DFT results

Within r2SCAN meta-GGA, Mg on Al's site in wurtzite AlN (space group P63mc) (charge -1) is found to have a Mg off-centering distance d_off of 0.01 Å. Within a collision-limit estimate on ωB97M-V//PBE0-D3(BJ), the gas-phase reaction Hf(nBu)Cl3 → HfCl3 + nBu (remark: not checked against measurements) is found to have a log₁₀ of the upper-bound high-pressure-limit rate coefficient in s⁻¹ at 200 °C of -14.4, a log₁₀ of the upper-bound high-pressure-limit rate coefficient in s⁻¹ at 300 °C of -8.5 and a log₁₀ of the upper-bound high-pressure-limit rate coefficient in s⁻¹ at 400 °C of -4.3. Within transition-state theory on rev-vdW-DF2//r2SCAN+rVV10, the reaction [C2H5O]* + HfCl4 → Cl* + [C2H5O]HfCl3 at a full inhibitor layer of ethanol (bound by EtOH + OH* → C2H5O* + H2O; 5.6 per nm²) on Cu2O(100) with 5.6 bridging OH per nm² (a model of copper's native oxide) (1.43 nm² cell, gas at 10 Pa) (remark: not checked against measurements; a higher saddle may lie on the way; an unconfirmed saddle; other bonds change too; the separated products may be too high; with estimated vibrations) is found to have a log₁₀ of the net reaction rate per surface site (s⁻¹) at 150 °C, side reactions ignored of -9.1, a log₁₀ of the net reaction rate per surface site (s⁻¹) at 250 °C, side reactions ignored of -7.4 and a log₁₀ of the net reaction rate per surface site (s⁻¹) at 350 °C, side reactions ignored of -6.2. Within HSE06 hybrid DFT, a Si dangling bond (back-bonded to two Ge and one O) near the HfO₂/SiO₂/Si₀.₇₅Ge₀.₂₅(001) interface with Si₀.₇₅Ge₀.₂₅ strained to Si (0.4 Å into the Si0.75Ge0.25 from interface 4, the lower (001) face of Si0.75Ge0.25 against SiO2, total charge 0, reaction: Si-H + NH3 → Si-NH2 + H2) (remark: one path at one site in one model; the molecule starts bonded to another atom; not checked against measurements) is found to have an energy barrier from the initial state to the transition state of 2.73 eV. w-ZnO:Mg with Mg at 16.7% of cation sites ((0001) film at -2% biaxial strain, one quasi-random Zn40Mg8O48 cell, uniform polarization reversal through the layered hexagonal structure) was studied in r2SCAN+rVV10 (remark: not checked against measurements), where its transition-state energy for polarization switching, relative to the initial polar state equals 343.1 meV per formula unit and its E_reversed − E_initial (dopants fixed in place) equals -0.1 meV per formula unit. Within CCSD(T)//PBE0-D3(BJ), the gas-phase reaction Al(Me-amd)I2 → Al(Me-amd)I + I (Me-amd: N,N'-dimethylacetamidinate) (remark: not checked against measurements) is found to have a molar reaction enthalpy at 298 K of 362.8 kJ/mol. Within r2SCAN meta-GGA, TaN (space group P-6m2) (WC-type structure, under a constant hydrostatic tension of 2 GPa, in tension along [0001], other stresses relaxed, stress and strain counted from the hydrostatic state) (remark: past the first instability in r2SCAN) is found to have an effective elastic modulus of the slowest sound wave at tensile strain ε = 17.5% of 40.8 GPa and an effective elastic modulus of the slowest sound wave at tensile strain ε = 27.5% of -44.4 GPa. H transfer from adsorbed SiH₂OC(CH₃)(CHC(CH₃)(O)) to the Si-terminated (011) surface of MnP-type RhSi (lattice constants b < a < c) to form SiHOC(CH₃)(CHC(CH₃)(O))* and H* was studied in harmonic transition-state theory on optB88-vdW//rev-vdW-DF2 (remark: the same calculation in rev-vdW-DF2 missed its lab check on barriers), where its decadic logarithm of the forward rate coefficient in s⁻¹ at 200 °C equals 11.0, its decadic logarithm of the forward rate coefficient in s⁻¹ at 300 °C equals 11.4, its decadic logarithm of the forward rate coefficient in s⁻¹ at 400 °C equals 11.7 and its log10 kb (s⁻¹ per site, unit coverages) at 300 °C equals 9.4. Within ωB97M-V//ωB97X-D3(BJ), gaseous Ru(allyl)(cod)⁺ (cation of: (allyl)(1,5-cyclooctadiene)ruthenium) is found to have a spin multiplicity of the lowest electronic state of 1. The reaction Zn* + 2 F* + 2 SiI4(g) → Zn vacancy + ZnI2(g) + 2 SiFI3(g) at a top Zn atom (originally bonded to 5 F) on ZnF₂ (110) (1.65 nm² cell) was studied in rev-vdW-DF2//r2SCAN+rVV10 (remark: r2SCAN+rVV10 missed its lab check on which materials etch), where its energy change of the overall reaction per etched atom equals 0.39 eV. a dangling bond on a Si atom bound to one other Si and two O atoms in the vicinity of the SiO₂ interface on (110) Si₀.₇₅Ge₀.₂₅ pseudomorphic to Si (1.4 Å into the amorphous SiO2 from interface 1, total charge 0, reaction: Si• + NH3 → Si-NH2 + H) was studied in LC-ωPBE + transition-state theory with a kT/h prefactor (remark: one path at one site in one model; the released atom ends up bonded, not free; an end point may not be fully relaxed; more than one step, with one saddle converged; not checked against measurements), where its common logarithm of the forward rate coefficient in s⁻¹, with zero-point correction, at 125 °C equals 10.8 and its common logarithm of the forward rate coefficient in s⁻¹, with zero-point correction, at 400 °C equals 11.9. Mo on Si's site in 3C-SiC (space group F-43m) (charge +2, no free-carrier scattering, 1e20 defects/cm³) was studied in PBEsol (partly with r2SCAN force constants) + T-matrix and Boltzmann transport (remark: the same calculation in r2SCAN missed its lab check on dopants that give free carriers; the defect's scattering is probably a little low; may not be converged in the phonon mesh; from a small supercell, whose images affect the defect strongly), where its phonon thermal conductivity at room temperature with defect-induced force-constant changes but no mass difference equals 297 W/(m K). Within r2SCAN meta-GGA, an O atom (bonded to 1 In, 1 Ga and 1 Zn at 1.81 to 2.20 Å) in amorphous oxide with a metal composition of In:Ga:Zn = 3:1:1 (defect-free, quenched sample 2) (remark: such values missed their lab check; a learned potential made the glass) is found to have a ¹⁷O NMR quadrupolar coupling parameter C_Q of -3.51 MHz and an electric field gradient asymmetry parameter of 0.69. Within transition-state theory on optB88-vdW//r2SCAN+rVV10, the reaction N-H* + Ru(tmm)(CO)3 → N-Ru(CO)3(tmm·H)* (Ru(tmm)(CO)3 = tricarbonyl(trimethylenemethane)ruthenium) at a full inhibitor layer of 2,2,6,6-tetramethyl-3,5-heptanedione (enol) (bound by Hthd + NH2* → C11H19O2* + NH3; 1.7 per nm²), less one molecule per cell, on a-Si₃N₄ with 4.3 NH₂/nm² and 4.3 NH/nm² (1.16 nm² cell, gas at 10 Pa) (remark: not checked against measurements; from a constrained structure, not a true saddle; its edge-sharing tetrahedra may be unusually reactive; one patch of a glass that a learned potential made; the product can fall back, so it assumes a further step that takes 1 s; the reference layer relaxed to a lower form; the slab has a lower form; the true top may be higher; with estimated vibrations) is found to have a log₁₀ of the net reaction rate per surface site (s⁻¹) at 150 °C, side reactions ignored of -9.4, a log₁₀ of the net reaction rate per surface site (s⁻¹) at 250 °C, side reactions ignored of -10.2 and a log₁₀ of the net reaction rate per surface site (s⁻¹) at 350 °C, side reactions ignored of -10.7. Within rev-vdW-DF2, the reaction CH2N* → CH2* + N* on Si-terminated ZrSi2(021) (axes c < a < b) (remark: not checked against measurements) is found to have a ΔEr (each adsorbed species calculated separately) of -0.50 eV. Within HSE06 on r2SCAN+rVV10 geometries, zb-AlN:Er with Er on 33.3% of cation sites (stress-free, one quasi-random Al32Er16N48 cell) (remark: not checked against measurements; 4f levels left out) is found to have a ΔEv relative to wurtzite (anion alignment) of -0.05 eV and a CBM relative to wurtzite CBM (aligned at the anions) of -0.28 eV. Within ωB97M-V//ωB97X-D3(BJ), gaseous AlMe2(OtBu) (name: (tert-butoxo)dimethylaluminium) is found to have a C 2p character of the orbital vacated on vertical ionization of 54 %, an O 2p character of the orbital vacated on vertical ionization of 33 %, a C 2s character of the orbital vacated on vertical ionization of 4 %, a H 1s character of the orbital vacated on vertical ionization of 4 % and a root-mean-square orbital radius r_rms of the electron removed by vertical ionization of 2.2 Å. a neutral O atom interacting with a neutral Si atom in vacuum (lowest electronic state found, relative to the separate atoms) was studied in scalar-relativistic LDA (remark: not checked against measurements), where its interatomic potential energy U(r) at r = 0.35 Å equals 781.3 eV, its interatomic potential energy U(r) at r = 0.4 Å equals 549.2 eV, its interatomic potential energy U(r) at r = 0.45 Å equals 396.6 eV, its interatomic potential energy U(r) at r = 0.5 Å equals 294.0 eV, its interatomic potential energy U(r) at r = 0.6 Å equals 174.1 eV and its interatomic potential energy U(r) at r = 0.7 Å equals 110.9 eV. Within LAK on r2SCAN geometries, an In atom (bonded to 5 O; 3.50 Å from the defect) at an O vacancy holding one H (charge +1; as H on metal; the missing O was bonded to 2 In, 1 Ga and 1 Zn; nearest metals Zn at 1.9 Å, In at 2.2 Å, Ga at 2.4 Å, In at 2.6 Å and Zn at 3.1 Å) in amorphous oxide with a metal composition of In:Ga:Zn = 2:1:2 (remark: such values missed their lab check, which had only other elements; a learned potential made the glass) is found to have an indium-115 quadrupolar coupling C_Q of 288 MHz. Within B2GP-PLYP-D3(BJ)//ωB97X-D3(BJ), the gas-phase dissociative ionization e⁻ + Ru(C4H6)(CO)3 → Ru(CO)3 + 1,3-C4H6⁺ + 2 e⁻ (ligand: butadiene) (remark: not checked against measurements) is found to have a thermodynamic energy threshold E_thr at 0 K of 11.70 eV. Within PBE0-D3(BJ)//ωB97X-D3(BJ), the gas-phase dissociative ionization e⁻ + WMe → W + CH3⁺ + 2 e⁻ (remark: not checked against measurements; a ground state's spin is unsure) is found to have a thermodynamic energy threshold E_thr at 0 K of 12.64 eV. Within DD-PBE0 on HSE06 geometries, a substitutional antimony impurity at the zirconium site in baddeleyite (zirconium(IV) oxide) (charge 0, spin 1/2, about C1 symmetry, nucleus: O with 3 Zr at 2.11 to 2.22 Å, 2.55 Å from the atom with the most spin) (remark: this charge is never the stable one; the sign means little, as η is near 1) is found to have a ¹⁷O NQCC of 0.70 MHz. SiH₄ adsorbed on the α-quartz SiO₂(0001) surface bearing 9.7 F atoms per nm² (coverage 0.70 per nm², intact) was studied in r2SCAN+rVV10, where its shortest non-bonded adsorbate Si to surface F distance equals 3.29 Å and its largest Si-H bond length change, adsorbed minus free molecule equals 0.002 Å. Within r2SCAN-D4//ωB97X-D3(BJ), gaseous Ni(CO)2(CNMe) (name: dicarbonyl(methyl isocyanide)nickel) (remark: not checked against measurements; the double hybrid and the other functionals disagree) is found to have a vertical ionization energy of 7.80 eV and an adiabatic ionization energy of 7.52 eV. dissociation of adsorbed CH₃CC into CH₂CC* and H* on Si-terminated t-MoSi₂(112) (tetragonal) was studied in harmonic transition-state theory on RPBE//rev-vdW-DF2 (remark: the surface itself rearranges), where its decadic logarithm of the forward rate coefficient in s⁻¹ at 200 °C equals -5.4, its decadic logarithm of the forward rate coefficient in s⁻¹ at 300 °C equals -2.2, its decadic logarithm of the forward rate coefficient in s⁻¹ at 400 °C equals 0.1 and its log10 kb (s⁻¹ per site, unit coverages) at 300 °C equals 0.3. An O atom (bonded to 2 Si at 1.66 to 1.68 Å with an angle of 120°; 1.5 Å from the defect's centre; 0.3 Å into the Si from the interface) at a Si vacancy (charge 0; 1.0 Å into the Si from the interface) in a stack of SiO₂/Si(110) stack was studied in r2SCAN ΔSCF on HSE06 geometries (remark: atoms' shifts narrowly missed their lab check; one small model of the interface; atoms move off their sites; includes this model's interface dipole), where its O 1s binding energy shift relative to the average inside the defect-free amorphous SiO₂ equals -0.88 eV. Interstitial tungsten in gallium mononitride (GaN) (net spin 1 μB at charge +5 and 0 μB at charge +4) was studied in HISS (remark: an unsure charge correction), where its ΔQ in the one-dimensional configuration coordinate diagram (+5/+4) equals 1.80 amu^½ Å and its largest atomic displacement between the +5 and +4 charge states equals 0.11 Å. Within r2SCAN-D4//ωB97X-D3(BJ), the gas-phase dissociative ionization e⁻ + W(CO)2(PH3) → W(CO)2⁺ + PH3 + 2 e⁻ (remark: not checked against measurements; a ground state's spin is unsure) is found to have a thermodynamic energy threshold E_thr at 0 K of 9.53 eV. Within r2SCAN+rVV10, a short-circuited VN(111)/Hf₀.₅Zr₀.₅O₂(111)/VN(111) capacitor with a ferroelectric Pca2_1 film and N-terminated electrodes (6 cation planes thick, ordered alloy, rock-salt VN strained to fit the film, abrupt single-domain model, polarization counted from cubic fluorite) (remark: the same calculation in HSE06 missed its lab check; the electrode is strained by up to 6.9%; an electrode reconstructed) is found to have an electron barrier Φe at the interface with negative bound polarization charge of 1.66 eV, an electron barrier height for polarization directed toward the interface of 1.51 eV, a depth of the valence-band maximum below the electrode Fermi level (P away from the interface) of 2.92 eV and a hole Schottky barrier height with polarization pointing toward the interface of 3.07 eV. Within PBEsol on HSE06 geometries, the model's 55 O atoms bonded to two Si in the amorphous SiO2 in a stack of Al₂O₃ on SiO₂ (both amorphous) (remark: atoms' shifts narrowly missed their lab check; one small model of the interface; includes this model's interface dipole) is found to have an average initial-state oxygen 1s core-level binding energy shift with respect to the mean line position within the amorphous Al₂O₃ of 0.06 eV, an initial-state O 1s XPS shift (minimum, referenced to the average peak position inside the amorphous Al₂O₃ film) of -0.55 eV and a maximum O 1s binding-energy shift in the initial-state approximation, referenced to the mean in the amorphous Al₂O₃ interior of 1.32 eV. orthorhombic intermetallic Ca₂Pd₂Cd (space group Immm) (r2SCAN structure, axes a < b < c) was studied in r2SCAN + Boltzmann transport with a constant relaxation time (remark: this method missed its lab check on Hall coefficients for a constant mean free path), where its ordinary Hall effect (OHE) coefficient in a weak a-axis magnetic field at 295 K (negative for electrons) equals -1.25 ×10⁻¹⁰ m³/C, its ordinary RH (B ∥ b, B → 0, 295 K) equals -1.00 ×10⁻¹⁰ m³/C, its initial slope dρ_H/dB of the ordinary Hall resistivity at 295 K for B ∥ c (negative if electron-like) equals -1.70 ×10⁻¹⁰ m³/C and its direction-averaged ordinary low-field Hall coefficient RH at 295 K (negative for electrons) equals -1.32 ×10⁻¹⁰ m³/C. the gas-phase protolysis MoO2Cl2 + (CH3)2NNH2 → MoO2(CH3N(CH3)NH)Cl + HCl was studied in CCSD(T)//ωB97X-D3(BJ) (remark: the same calculation in ωB97M-V missed its lab check on activation energies; its basis overbinds saddles with such heavy atoms, so the barrier is probably too low), where its 298 K activation enthalpy for the singlet channel measured from the separated-reactant asymptote equals 5.7 kJ/mol.